Within ωB97M-V//ωB97X-D3(BJ), gaseous Co(acac)(C4H6) (name: (acetylacetonato)(butadiene)cobalt) (remark: spin-contaminated) is found to have a 2S+1 (ground state) of 3.
gaseous Sn(CH2)(CH3)3 was studied in ωB97M-V//ωB97X-D3(BJ), where its multiplicity of the electronic ground state equals 2.
gaseous NiHBrCl2 was studied in ωB97M-V//ωB97X-D3(BJ) (remark: spin-contaminated; a species has a lower, rearranged form), where its multiplicity of the electronic ground state equals 1.
Within ωB97M-V//ωB97X-D3(BJ), gaseous Mn(OH)(Me-amd)⁻ (anion of: (N,N'-dimethylacetamidinato)(hydroxo)manganese) (remark: spin-contaminated) is found to have a 2S+1 (ground state) of 5.
Within ωB97M-V//ωB97X-D3(BJ), gaseous Cu(CH3N(CH3)NH)(dmap) (dmap: 1-dimethylamino-2-propoxide) is found to have a multiplicity of the electronic ground state of 2.
Within ωB97M-V//ωB97X-D3(BJ), gaseous Mo(OSiH3)Cl4 is found to have a multiplicity of the electronic ground state of 2.
Within ωB97M-V//ωB97X-D3(BJ), gaseous RuBrF4 is found to have a multiplicity of the electronic ground state of 4.
gaseous Mo(CH3O)2Cl2 was studied in ωB97M-V//ωB97X-D3(BJ), where its multiplicity of the electronic ground state equals 3.
gaseous RhO(hfac)(CO)2 (hfac: hexafluoroacetylacetonate) was studied in ωB97M-V//ωB97X-D3(BJ) (remark: a species has a lower, rearranged form), where its multiplicity of the electronic ground state equals 3.